{"formula": "ML MoSe2/Ti2CCl2", "xc": "r2SCAN+rVV10 with HSE06 band edges", "remark": "this method failed a lab check: a barrier's change between two contacts, against spectra", "electron barrier [eV]": 0.914, "hole barrier [eV]": 0.891}
{"formula": "Y2Au on H-terminated diamond(001)", "xc": "r2SCAN with HSE06 band edges", "remark": "this method failed its lab check", "electron barrier [eV]": 3.15, "hole barrier [eV]": 2.15}
{"formula": "trigonal BaZnO2(10-10)/hexagonal MoSe2(0001)", "xc": "r2SCAN+rVV10 with HSE06 band edges", "valence offset (film less substrate) [eV]": -0.72, "conduction offset (film less substrate) [eV]": 1.86}
{"formula": "MgO(001)/Rh(001) interface", "xc": "r2SCAN+rVV10 with HSE06 band edges", "electron barrier [eV]": 3.67}
{"formula": "amorphous ZrO2–crystalline Hf3Ta interface, interfacial oxygen 7 nm⁻²", "xc": "r2SCAN", "remark": "a learned potential made the glass; this method failed its lab check", "effective work function [eV]": 3.604}
{"formula": "CaMoO4(112)/Co(0001) interface", "xc": "r2SCAN+rVV10 with HSE06 band edges", "remark": "the interface didn't stay intact", "electron barrier [eV]": 0.88}
{"formula": "GeSn (Sn content 6.25%)/SiGe (Ge content 84.375%), (001) orientation, at the in-plane lattice constant of Ge", "xc": "HSE06 + spin-orbit coupling", "electron barrier from the first layer into the second [eV]": 0.071, "hole barrier from the first layer into the second [eV]": 0.227, "computed first layer's gap [eV]": 0.546, "computed second layer's gap [eV]": 0.844}
{"formula": "hexagonal NbN(10-10) on a cubic GaP(110) substrate", "xc": "r2SCAN+rVV10 with HSE06 band edges", "remark": "this method failed a lab check: a barrier's change between two metals on one substrate", "electron barrier [eV]": 0.54, "hole barrier [eV]": 1.67}